Computed values

* tetragonal molybdenum boron carbide [I-4m2]: TPSS density of states within about 0.2 eV of the Fermi level 0.449 states/eV per atom
* monoclinic Sn2NiCuAg4 [Pm], -3.6% biaxial strain in the (010) plane: PBE density of states within about 0.2 eV of the Fermi level 0.383 states/eV per atom
* Li2CrSe2 [P-4m2]: WC density of states within about 0.2 eV of the Fermi level 0.413 states/eV per atom, spin polarisation near the Fermi level 100 %, largest spin moment on one atom 3.426 μB
* trigonal NiCoNa2O4 [P-3m1]: PBEsol density of states within about 0.2 eV of the Fermi level 0.376 states/eV per atom, spin polarisation near the Fermi level 81.14 %, largest spin moment on one atom 0.776 μB
* trigonal ZrPbNAs [P3m1], at 4 GPa: rev-vdW-DF2 density of states within about 0.2 eV of the Fermi level 0.396 states/eV per atom, mean Fermi velocity 7.246 10⁵ m/s
* orthorhombic CoWHf [Fmmm], +1.5% biaxial strain in the (100) plane: PBE density of states within about 0.2 eV of the Fermi level 0.806 states/eV per atom
* cubic AuNi3 [Pm-3m]: revPBE density of states within about 0.2 eV of the Fermi level 1.700 states/eV per atom, spin polarisation near the Fermi level -79.61 %, largest spin moment on one atom 0.513 μB
* trigonal PtSeTe [P3m1]: PBE density of states within about 0.2 eV of the Fermi level 0.323 states/eV per atom
* TaNbW2C4 [P2/m]: PBEsol density of states within about 0.2 eV of the Fermi level 0.401 states/eV per atom
* diamond cubic elemental tin: r2SCAN density of states within about 0.2 eV of the Fermi level 0.025 states/eV per atom
* L11 NiCu [R-3m]: WC (remark: doubtful) density of states within about 0.2 eV of the Fermi level 0.845 states/eV per atom, spin polarisation near the Fermi level -22.15 %, largest spin moment on one atom 0.179 μB
* tetragonal IrPd3La2Ge4 [P4mm]: PBE density of states within about 0.2 eV of the Fermi level 0.591 states/eV per atom
* tetragonal VSr2ScO6 [P4/mmm], at 6 GPa: WC density of states within about 0.2 eV of the Fermi level 0.113 states/eV per atom
* orthorhombic Ti3HfSi4 [Pmmm]: PBE density of states within about 0.2 eV of the Fermi level 0.538 states/eV per atom
* monoclinic Cr2FeS2Se2 [C2/m], -0.8% biaxial strain in the (001) plane: vdW-DF-C09 density of states within about 0.2 eV of the Fermi level 0.563 states/eV per atom, spin polarisation near the Fermi level 79.08 %, largest spin moment on one atom 2.951 μB
* W3Mo2 [I4/mmm]: vdW-DF density of states within about 0.2 eV of the Fermi level 0.530 states/eV per atom
* tetragonal Fe2CaPbO6 [P4/mmm]: PBE density of states within about 0.2 eV of the Fermi level 0.227 states/eV per atom, spin polarisation near the Fermi level -26.00 %, largest spin moment on one atom 2.918 μB
* hexagonal Co3Ti3Ge2Si [P-6], +1.5% shear strain between [11-20] and [1-100]: PBE density of states within about 0.2 eV of the Fermi level 0.766 states/eV per atom
* Pb2HfNbO6 [P4mm], at 10 GPa: PBE density of states within about 0.2 eV of the Fermi level 0.374 states/eV per atom
* trigonal InBAs2 [P3m1]: PBE+D3 density of states within about 0.2 eV of the Fermi level 0.173 states/eV per atom
* PtNiSi2 [Pmn21]: LDA density of states within about 0.2 eV of the Fermi level 0.266 states/eV per atom
* cubic InNiCuAg [F-43m]: LDA density of states within about 0.2 eV of the Fermi level 0.411 states/eV per atom, mean Fermi velocity 8.562 10⁵ m/s
* tetragonal Ti2Na2Sb2O [I4/mmm], -2.4% biaxial strain in the (001) plane: PBEsol density of states within about 0.2 eV of the Fermi level 0.528 states/eV per atom, largest spin moment on one atom 0.000 μB
* hexagonal CdCaGe [P-62m], on the lattice of CaCdPb: PBEsol (remark: doubtful) density of states within about 0.2 eV of the Fermi level 0.201 states/eV per atom